Computed values

Ba2EuWO6 (C2/m) by PBE+U => V/N 16.3 Å3/atom
ordered Mg0.1Cd0.1Zn0.8O (P3m1), uniaxial [1-100] strain of +2% by PBE0@PBE => calculated bandgap energy 2.48 eV
Co4Ta2O9 (P-3c1) by PBE+U => heat of formation -2.26 eV per atom
ordered Sc0.8Ga0.2N (C2/m) by r²SCAN+rVV10 => harmonic average of the effective mass of holes over crystal directions 0.451 m_0
yttrium scandium indium nitride YScIn4N6 (Cm) by PBEsol => V/N 15.5 Å3/atom
CsCdI2Br (Fmmm) by r2SCAN (remark: doubtful: it includes the strain energy of another functional's geometry) => ΔE relative to the Pmmm configuration 18.77 meV/atom
ordered Ba0.5Ca0.5TiO3 (Fm-3m), +1.5% isotropic strain within the (111) plane by optB88-vdW => calculated lowest direct bandgap 1.708 eV
forsterite (Mg2SiO4) (Pnma) by r2SCAN => harmonic average of the effective mass of holes over crystal directions 2.144 m_0
MgAl intermetallic (P2/m), uniaxial [001] strain of +0.5% by LDA => V/N 18.9 Å3/atom
niobium rhenium silicide NbReSi4 (C2/m), +1.6% isotropic strain within the (001) plane by PET-OMAD-S (machine-learned potential) => V/N 13.9 Å3/atom
RuAl2 intermetallic (P-3m1), at the lattice parameters of CoAl2 by SevenNet-0 (machine-learned potential) => lowest Γ-point phonon frequency excluding acoustic modes (imaginary reported as negative) 164.9 cm^-1
barium copper chromium fluoride Ba2CuCrF8 (Fmmm), +1.5% isotropic strain within the (100) plane by PBE => maximum distance from F to its first-shell neighbors 1.974 Å, relative change in the (100) interplanar spacing -1.346 %
MgAgCu (Imma) by EAM (force field) => lowest Γ-point phonon frequency excluding acoustic modes (imaginary reported as negative) -34.47 cm^-1
CdI2-type HfS2 by HSEsol => calculated bandgap energy 1.56 eV; vs measured: band gap 1.96 eV
ordered AlP0.5As0.5 (P3m1), uniaxial [11-20] strain of +1.5% by r2SCAN => strain energy per atom 1.878 meV/atom, axial stress under uniaxial loading (tensile positive) 1.839 GPa
hafnium tungsten nitride HfWN2 (P-6), -2.25% isotropic strain within the (0001) plane by PBE => V/N 11.3 Å3/atom